With r²SCAN+rVV10, we obtain for NaAgOsBr6 [P-31c] a formation energy from the elements of -0.57 eV atom⁻¹.
With DFT-r2SCAN, we obtain for HfRh4Ga3 [P4/mmm] a DOS at EF of 0.35 per eV per atom.
Calculations on BaIrZn2 [Cmcm] with DFT-r2SCAN yield a volume-normalised absorption cross-section of a small spherical particle in water over 400–700 nm of 18 μm²/μm³ and a volume-normalised absorption cross-section of a small spherical particle in water over 700–1350 nm of 6.8 μm²/μm³.
Calculations on PtZnGe [F-43m] with DFT-r2SCAN yield a reflectance at a wavelength of 450 nm of 31 %, a reflectance at a wavelength of 550 nm of 71 %, a reflectance at a wavelength of 633 nm of 82 % and a reflectance at a wavelength of 650 nm of 83 %.
Calculations on C6H4BF3O2 [P-1] with r²SCAN+rVV10 yield a convex hull distance ΔE_hull of 377 meV/atom, a cohesion energy of 5.22 eV atom⁻¹ and a crystal density of 1.83 g/cm³.
With DFT-r2SCAN, we obtain for RbZn3F9 [P6/mmm] a DOS at EF of 0.36 per eV per atom.
Calculations on Rb3Tl2PaSe6 [C2/m] with r²SCAN+rVV10 yield a N_6s(EF) of Tl in states/(eV·Tl atom) of 0.46, a N_6p(EF) of Tl in states/(eV·Tl atom) of 0.016, a N_6d(EF) of Pa in states/(eV·Pa atom) of 0.31, a N_5f(EF) of Pa in states/(eV·Pa atom) of 0.38 and a N_4p(EF) of Se in states/(eV·Se atom) of 0.22.
With r²SCAN+rVV10, we obtain for (NH4)2SrFe(CN)6·2H2O [C2/c] an O-site Vzz of -14.6 ×10²¹ V/m², an asymmetry parameter of the electric field gradient at O of 0.78, a magnitude of CQ(O) of 9.02 MHz and a position of the highest-frequency peak in the oxygen NQR spectrum of 2.47 MHz.
Calculations on Chevrel-type CdMo6S8 with DFT-r2SCAN yield a reflectance at a wavelength of 450 nm of 45 %, a reflectance at a wavelength of 550 nm of 40 %, a reflectance at a wavelength of 633 nm of 44 % and a reflectance at a wavelength of 650 nm of 44 %.
Calculations on CaCuO2 [P21/c] with DFT-r2SCAN yield a valence-band separation Ev1 − Ev2 within the VBM spin channel of 0.00 eV.
Calculations on Li2MnHf2Se6 [C2/m] with DFT-r2SCAN yield an unsigned on-site spin magnetic moment (Mn, w/ SOC) of 4.40 Bohr magnetons.
With DFT-HSE06, we obtain for Na2Ca3NpS6 [C2/m] a theoretical band gap of 2.83 eV.
With DFT-r2SCAN, we obtain for InGa3Sn2 [Cmcm] an ε2^inter(3 eV) of 9.4 and an ε2^inter(5 eV) of 3.1.
Calculations on TlTaH2Cl8 [P-1] with r²SCAN+rVV10 yield an electron band mass of 2.20 m₀.
With r²SCAN+rVV10, we obtain for La2NTe [Cccm] a ratio of bulk to shear moduli (K/G) of 1.70, a speed of sound (longitudinal) of 3.72 km s⁻¹, a transverse sound velocity of 2.14 km s⁻¹, an average elastic wave velocity vm of 2.37 km s⁻¹, a TD of 232 K and an amorphous limit of the lattice thermal conductivity of 0.48 W/(m·K).
Calculations on CaRhGa2 [Pnma] with DFT-r2SCAN yield an unscreened Drude plasma energy of 2.27 eV, a minimum unscreened plasma energy over polarizations of 2.00 eV, a lowest plasmon frequency of 13.87 eV, a LSPR quality factor −ε′/ε″ (λ = 633 nm) of 0.03, a solar absorptance αs (opaque) of 46 % and a fraction of daylight transmitted by a 10-nm-thick film of 27 %.